Task: estimate the LAK on r²SCAN geometries result for a Zn atom (bonded to 4 O at 1.91 to 2.22 Å) in low-density a-InGaZnO<sub>4</sub> model with ρ = 5.24 g·cm⁻³ (non-defective cell, melt-quench realization 3) (remark: such values missed their lab check; a learned potential made the glass; the sign means little, as η is near 1).
Answer: quadrupole coupling C_Q of ⁶⁷Zn 31.9 MHz